When the gas-phase reaction Ta(NMe2)5 + SiH4 → TaH(NMe2)4 + SiH3(NMe2) is calculated with r2SCAN-D4//PBE0-D3(BJ) (remark: not checked against measurements), the reaction enthalpy at 298 K is 24.9 kJ/mol.

When the gas-phase reaction NH3 + SiH(OSiH3)3 → H2 + Si(NH2)(OSiH3)3 (second reactant: a molecular model of a hydride; surface modeled: silica) is calculated with PW6B95-D3(BJ)//ωB97X-D3(BJ) (remark: not checked against measurements), the reaction enthalpy at 298 K is -60.2 kJ/mol.